InAuO (space group Cmme) (at 3 GPa) was studied in GGA-PBE, where its DOS within ~0.2 eV of EF equals 0.087 states/eV per atom.
ZrNbMo2 (space group P2/m) was studied in GGA-PBE, where its DOS within ~0.2 eV of EF equals 1.119 states/eV per atom.
MoSb2 (space group Pnnm, #58) was studied in GGA-PBEsol, where its DOS within ~0.2 eV of EF equals 0.801 states/eV per atom.
Within GGA-PBE, PtSnReS6 (space group P3m1) is found to have a DOS within ~0.2 eV of EF of 0.265 states/eV per atom, a spin polarisation of the electronic states near the Fermi level of 74.88 % and a maximum local spin moment of 0.628 μ_B.